Relaxed structures from a DFT study of the reaction SiH2Cl2* → SiHCl2* + H* on Si-terminated Mo3Si(110) precovered with 8.9 Si per nm²

They can include metastable forms and reference structures, such as a clean host or a free molecule. Learned potentials proposed many of the starting structures, and made any amorphous part.

A slab (Mo48Si36), relaxed in rev-vdW-DF2 with the first 32 atoms held:
84
Lattice="11.9807 0 0 -3.9936 11.2955 0 0 0 27.5" pbc="T T F"
Si 5.99 0 6
Si 9.984 1.412 6
Si 1.997 2.824 6
Si 5.99 4.236 6
Si -1.997 5.648 6
Si 1.997 7.06 6
Si 5.99 8.472 6
Si -1.997 9.884 6
Mo 0.499 0.706 6.865
Mo 3.494 0.706 6.865
Mo -0.499 3.53 6.865
Mo 8.486 3.53 6.865
Mo 4.493 6.354 6.865
Mo 7.488 6.354 6.865
Mo 0.499 9.178 6.865
Mo 3.494 9.178 6.865
Mo 7.987 0.706 7.729
Mo 5.99 2.118 7.729
Mo 3.994 3.53 7.729
Mo 1.997 4.942 7.729
Mo 0 6.354 7.729
Mo -1.997 7.766 7.729
Mo 7.987 9.178 7.729
Mo 5.99 10.589 7.729
Mo 1.498 2.118 8.594
Mo 10.483 2.118 8.594
Mo 6.489 4.942 8.594
Mo 9.485 4.942 8.594
Mo 2.496 7.766 8.594
Mo 5.491 7.766 8.594
Mo -1.498 10.589 8.594
Mo 1.498 10.589 8.594
Si 0.005 -0.001 9.441
Si 3.998 1.404 9.439
Si 3.988 5.655 9.44
Si 7.982 7.06 9.44
Si 0.002 8.479 9.43
Si 3.992 9.876 9.43
Si 7.997 2.826 9.457
Si -0.01 4.234 9.457
Mo 9.458 0.661 10.315
Mo 6.532 0.751 10.315
Mo 5.468 3.476 10.29
Mo 2.519 3.584 10.291
Mo 1.455 6.309 10.315
Mo -1.471 6.398 10.315
Mo -2.535 9.137 10.316
Mo 6.529 9.218 10.316
Mo 2.017 0.735 11.128
Mo 0.001 2.112 11.143
Mo 7.986 4.948 11.143
Mo 5.97 6.324 11.127
Mo 3.994 7.753 11.144
Mo -0.001 10.602 11.144
Mo 9.984 3.53 11.177
Mo 1.997 9.177 11.163
Mo 4.479 2.047 12.072
Mo 7.622 2.176 12.136
Mo 0.365 4.885 12.136
Mo 3.509 5.012 12.073
Mo 8.421 7.644 12.109
Mo -0.429 7.911 12.073
Mo 4.423 10.445 12.073
Mo 7.554 10.712 12.111
Si 2.084 2.95 12.741
Si 5.904 4.11 12.74
Si 6.073 0.124 12.77
Si 9.963 1.328 12.786
Si -1.976 5.733 12.786
Si 1.915 6.936 12.771
Si 6.081 8.554 12.774
Si -2.087 9.801 12.772
Si 3.323 0.439 13.643
Si 0.869 0.955 13.633
Si 7.116 6.109 13.631
Si 4.663 6.623 13.643
Si 3.241 8.819 13.649
Si 0.748 9.539 13.648
Si -0.495 3.075 13.678
Si 8.478 3.988 13.678
Si 8.046 0.679 14.293
Si -0.06 6.381 14.293
Si -2.083 7.804 14.29
Si 6.077 10.554 14.289
